Calculated properties

r2SCAN run on S at the asymmetric 70° grain boundary (10 -6 -4 1)/(8 -6 -2 -9) in hcp Ru, lowest arrangement found, 1.99 solute atoms per nm² (remark: not checked against measurements; the solute changed the boundary's structure) finished: average segregation energy per solute atom, referenced to the solute's most stable site in bulk Ru (negative = bound) = -3.22 eV